Formula & System & Functional & Remark & Lower bound on the orders of magnitude by which uptake is faster on Cu(111) than on SiOCH at 350 °C & Upper bound on log10 of the uptake-rate ratio, Cu(111) to SiOCH, at 350 °C \\
\hline
bare Cu(111) versus methylated amorphous SiO2 (a model of SiOCH), with 2.8 Si-CH3 and 1.4 OH per nm² & initial uptake of bis(N,N'-diisopropylacetamidinato)manganese with no inhibitor, precursor at 10 Pa & transition-state theory on rev-vdW-DF2//r2SCAN+rVV10 (no better than guessing on published processes) & this method missed its lab check on sticking probabilities; first steps on ideal surfaces, not a film's selectivity; one patch of a glass that a learned potential made; the limits are for a further step that takes 1 s or no time; the slab may have a lower form; this approach missed its lab check on selectivity; uptake on Cu(111) may be too high; uptake on SiOCH may be too high & -1.6 & 0.0 \\